When triclinic PbMo2O5(SeO3)2 in No. 2 is calculated with r2SCAN+rVV10 shifted to the HSE06 gap, the direct absorption onset at α = 1 μm⁻¹ is 3.46 eV, the calculated blueshift of the absorption onset from the bandgap is 0.19 eV, the direct absorption onset at α = 10 μm⁻¹ is 4.33 eV, the direct optical absorption coefficient α at λ = 589 nm is 0.00 per μm and the maximum theoretical PV efficiency for a 0.5-micrometer-thick absorber (direct absorption only) is 1.3 %.